First-principles data

formula & method & nearest-neighbour distance to Ni at the preferred adsorption site [Å] & vertical distance above the outermost atom of the clean surface, at the minimum-energy site [Å] & Bader charge at the preferred adsorption site [e] & absolute Hirshfeld spin moment of the adatom at its most stable site [μ_B] & E$_{hcp}$ − E$_{fcc}$ [eV] \\
\hline
lone Pt ad-atom on Ni(111) & RPBE & 2.43 & 1.95 & -0.39 & 0.40 & 0.036 \\